Benchmark for L21 UPd2In

### Band gap
| source | value | notes |
|---|---|---|
| DFT-r2SCAN | 0.00 eV | calculated |
| experiment | 0 eV | MnCu2Al type, a metal, no gap |